crystal & symmetry & theory & elastic constant C44 [GPa] & elastic constant C55 [GPa] & elastic constant C66 [GPa] & elastic constant C15 [GPa] & elastic constant C25 [GPa] & elastic constant C35 [GPa] \\
\hline
Li2ZrF6 (lithium hexafluorozirconate) & C2/c & r2SCAN & 55.3 & 49.0 & 40.3 & -19.7 & 2.4 & -21.2 \\